DFT results

Q: What does DFT-r2SCAN give for the neutral Fe vacancy in Fe3Co (P4/mmm) (1a site (0, 0, 0), Fe-rich conditions)?
A: The unrelaxed formation energy is 2.43 eV and the change of net moment is -1.5 μB.

Q: What does DFT-HSE06 give for diffusion of interstitial C in diamond-cubic Ge (q=0, unpaired electrons: 2)?
A: The migration barrier (in all three dimensions) is 0.58 eV.

Q: What does DFT-HSE06 give for a Ti-on-Hf substitution in baddeleyite-type HfO2?
A: The transition level above valence band (0/-1) is 3.60 eV, the transition level below conduction band (0/-1) is 2.12 eV, the transition level above valence band (-1/-2) is 5.15 eV and the transition level below conduction band (-1/-2) is 0.57 eV.

Q: What does DFT-HSE06 give for a CuAlSeS(010) slab (Cc) (Cu termination above AlSeS, from the bulk band edges)?
A: The electron affinity is 3.5 eV.

Q: What does DFT-HSE06 give for the (100) surface of 2-MnP4 (P-1) (ending in P over P and P, from the bulk band edges)?
A: The ionization energy is 5.7 eV.

Q: What does DFT-r2SCAN give for a DyPt2Ge2(001) slab (P4/nmm) (Pt termination above 2 Ge)?
A: The work function is 4.9 eV.

Q: What does DFT-HSE06 give for a Sb-on-Sn substitution in SnGeTe2 (R3m)?
A: The transition level above valence band (0/-1) is 0.00 eV and the transition level below conduction band (0/-1) is 0.28 eV.

Q: What does DFT-r2SCAN give for a Ti5Ga3(10-11) slab (P6_3/mcm) (Ti termination above Ga)?
A: The tensile surface stress averaged over directions is 0.5 N/m.

Q: What does r²SCAN with HSE06 band edges give for an Al-on-Zr substitution in ZrP2O7 (Pnnm) (remark: further charges may be stable; The perfect crystal gains by a distortion that a defect or a carrier set off in another calculation, so it is probably unstable at 0 K, and these numbers are for the undistorted form)?
A: The zero phonon line (electron capture at charge 0) is 4.12 eV, the relaxation energy (electron capture at charge 0) is 1.70 eV, the mean phonon energy (electron capture at charge 0) is 87 meV, the classical barrier to nonradiative capture (electron capture at charge 0) is 0.86 eV, the emission peak if radiative (electron capture at charge 0) is 2.42 eV and the emission width at 300 K (electron capture at charge 0) is 0.94 eV.

Task: estimate the DFT-r2SCAN result for a Mg2SiO4(10-10) slab (P-3m1) (O termination above 2 Mg, from the bulk band edges).
Answer: ionization energy 6.1 eV

Task: estimate the DFT-r2SCAN result for a configurationally random alloy of Pt0.75Pd0.25S (P4_2/m).
Answer: mean nearest neighbour distances (Pt–S) 2.34 Å and mean nearest neighbour distances (Pd–S) 2.35 Å

Task: estimate the DFT-HSE06 result for the B vacancy in Sr7Zr(BO3)6 (R-3).
Answer: transition level above valence band (+2/+1) 0.61 eV, transition level below conduction band (+2/+1) 5.25 eV, transition level above valence band (+1/0) 1.45 eV, transition level below conduction band (+1/0) 4.41 eV, transition level above valence band (0/-1) 2.44 eV and transition level below conduction band (0/-1) 3.42 eV

Task: estimate the r²SCAN with HSE06 band edges result for Cu on Ge's site in monoclinic Cu2GeS3 (Cc) (in the growth that favours it most) (remark: further charges may be stable).
Answer: formation energy with Fermi level in mid gap 1.44 eV

Q: What does DFT-HSE06 give for a KAlH4P4O14(-122) slab (P-1) (H (out of HPO) termination above HO2 (out of HPO6), HPO, PO4 (out of HPO6), KAl, HPO6, PO (out of HPO) and HPO, from the bulk band edges)?
A: The ionization energy is 8.0 eV.

Q: What does DFT-HSE06 give for a C-on-O substitution in double perovskite Ca3WO6 (4e (0.26, 0.73, 0.43))?
A: The transition level above valence band (+1/0) is 3.19 eV, the transition level below conduction band (+1/0) is 1.55 eV, the transition level above valence band (0/-2) is 3.19 eV and the transition level below conduction band (0/-2) is 1.55 eV.

Task: estimate the r²SCAN with HSE06 band edges result for a N-on-O substitution in Fr3Lu(PO4)2 (P-3m1) (most favourable growth environment for this defect, position 6i, (x, y, z) = (0.19, 0.81, 0.64)).
Answer: formation energy with Fermi level in mid gap 1.85 eV